Calculated properties

Formula & Symmetry & Case & Method & Remark & Electron work function [eV] \\
\hline
(010) Ir2Sn3 surface & C2/c & film thickness 12.0 Å & LDA & - & 4.32 \\
(11-20) SrPtAs surface & P-6m2 & film thickness 4.3 Å & r2SCAN+SOC & - & 3.54 \\
copper niobate & - & thin (100)-oriented layer, approximately 11 Å thick, indexed in the ordered unit cell, with Se on the outermost O sites & HSE06 & - & 5.37 \\
(100) Zr2Ge surface & I4/mmm & film thickness 7.8 Å & r2SCAN+rVV10 & - & 3.64 \\
W5Ag2 & C2/m & (110) surface, 8.7 Å film & PBEsol & - & 4.65 \\
BaRuIrGe2 & I-4m2 & (100) surface, 12.8 Å film & PBEsol & - & 3.83 \\
(10-10) CaHgSn surface & P63mc & film thickness 16.6 Å & HSE12s & doubtful & 4.15 \\
(100) CuSn2 surface & Pnma & film thickness 10.7 Å & SG4 & - & 4.22 \\
(100) MnCo4Ni8 surface & C2/m & film thickness 3.9 Å & HSE06 & - & 3.83 \\
(001) TaPt2 surface & Cmcm & film thickness 9.5 Å & PBEsol & - & 5.03 \\
MoNi3 & P63/mmc & (10-10) surface, 4.3 Å film & HSE06 & - & 4.86 \\
(010) Pd3Au4 surface & Immm & film thickness 9.8 Å & HSE06 & - & 5.12 \\
AgIn8 & I4/mmm & (100) surface, 19.6 Å film & PBEsol & - & 3.94 \\
(10-10) TiNiSi surface & P-62m & film thickness 15.7 Å & HSE06 & - & 3.51 \\
TiRuFeAl & F-43m & (110) surface, 6.3 Å film & BEEF-vdW & - & 4.70 \\
(100) LiLaSn2 surface & Cmcm & film thickness 11.3 Å & r2SCAN+SOC & - & 3.28 \\